Simulation summary

Crystal; Space group; System; observed; Theory; Remark; Result
CoC6O2N6H8; C2/m; -; -; HSE06; -; "optical dielectric constant 2.63; index of refraction (n) 1.62; double refraction 0.331; below-bandgap Fresnel reflectance 0.056; αe 20.1 Å³ per formula unit"
CaLaAsTe; R3m, No. 160; -; -; r2SCAN+rVV10; -; "square root of the per-axis mean-square displacement (MSD) of Ca at 0 K 0.053 angstrom; square root of the per-axis mean-square displacement (MSD) of La at 0 K 0.036 angstrom; square root of the per-axis mean-square displacement (MSD) of As at 0 K 0.043 angstrom; square root of the per-axis mean-square displacement (MSD) of Te at 0 K 0.039 angstrom"
Cu2Mg7O9; P-1; -; -; r2SCAN and HSE06; -; static k value 12.0
CrGa₄; Im3̄m, No. 229; mobile holes (h⁺); -; r2SCAN + SOC; The undoped crystal's own electrons and holes change the coefficient by 10 μV/K or more up to 10²¹ per cm³ at 300 K, up to 10²¹ at 600 K and up to 10²¹ at 900 K, and the second set's often at heavier doping and lower temperature too. Those values hang on the overlap, and on giving electrons and holes the same relaxation time. HSE06 gives these bands no gap; "thermoelectric power (TEP) at 900 K with doping of 1e+18 per cubic centimetre 23 uV/K; thermoelectric power (TEP) at 900 K with doping of 1e+19 per cubic centimetre 24 uV/K; thermoelectric power (TEP) at 900 K with doping of 1e+20 per cubic centimetre 34 uV/K; thermoelectric power (TEP) at 900 K with doping of 1e+21 per cubic centimetre 79 uV/K"
HfSiO₄; I4₁/amd, No. 141; -; HfSiO4 (phase not stated): electronic permittivity = 3.8; r2SCAN; -; "frequency of the strongest Raman-active phonon 1026 cm^-1; area % of the strongest Raman peak 31; Raman scattering efficiency of the most intense mode 64 ×10⁻⁹ per cm per sr; total Raman scattering efficiency S 210 ×10⁻⁹ per cm per sr; orientationally averaged clamped-ion permittivity 3.70"
Y2GeO4(CO3); P-1; at 300 K; -; r2SCAN; -; "a-axis lattice thermal conductivity of a single 100 nm grain 3.0 W/(m K); lattice thermal conductivity κL of an individual 100 nm crystallite along the b axis 2.6 W/(m K); lattice contribution to the thermal conductivity along c within one grain of size 100 nm 2.6 W/(m K)"
RuAsP; Pmn2₁, No. 31; for T = 600 K; -; r2SCAN; -; "a-axis lattice thermal conductivity of a single 100 nm grain 12 W/(m K); lattice thermal conductivity κL of an individual 100 nm crystallite along the b axis 9.3 W/(m K); lattice contribution to the thermal conductivity along c within one grain of size 100 nm 10 W/(m K)"
ZnScInS₄; Imma, No. 74; -; -; r2SCAN; -; "optical dielectric constant 6.71; ionic permittivity 7.70; index of refraction (n) 2.59; double refraction 0.032; below-bandgap Fresnel reflectance 0.196; αe 23.1 Å³ per formula unit"
Sr2SeS; P4/mmm; holes; -; HSE06 + SOC; -; "thermoelectric power (TEP) at 900 K with doping of 1e+18 per cubic centimetre 672 uV/K; thermoelectric power (TEP) at 900 K with doping of 1e+19 per cubic centimetre 475 uV/K; thermoelectric power (TEP) at 900 K with doping of 1e+20 per cubic centimetre 283 uV/K; thermoelectric power (TEP) at 900 K with doping of 1e+21 per cubic centimetre 134 uV/K"
Rh2Zn11; I-43m; -; -; r2SCAN; -; "EPC constant λ 0.41; Σλ_ν/λ for the three lowest phonon branches (ν = 1–3) 12 %; Tc 0.26 K; Tc (anisotropic) 0.25 K; McMillan superconducting critical temperature 0.30 K; critical temperature Tc estimated with the Allen–Dynes equation 0.30 K"
Cd4Te3S; Pmn21; at 300 K; -; r2SCAN+rVV10; -; "lattice thermal conductivity κL 2.8 W/(m K); isotopically pure lattice thermal conductivity 2.9 W/(m K); lattice contribution to the thermal conductivity with 100 nm grains 1.4 W/(m K); thermal diffusivity due to phonons 2.3 mm²/s; volumetric heat capacity at constant volume 1.25 MJ/(m³ K); heat-capacity-weighted relative anharmonic linewidth (% of phonon frequency) 2.6"
Sc₂CrVO₆; R3, No. 146; -; -; PBEsol+U; -; "maximum longitudinal piezoelectric stress coefficient 1.05 C m⁻²; maximum d33 over all directions 8.2 pC/N; max. piezo charge constant d (shear mode) 17.0 pC/N; magnitude of dh 2.7 pC/N; maximum longitudinal piezoelectric voltage coefficient 47.8 mV m/N; maximum thickness-mode electromechanical coupling coefficient k_t² 2.8 %"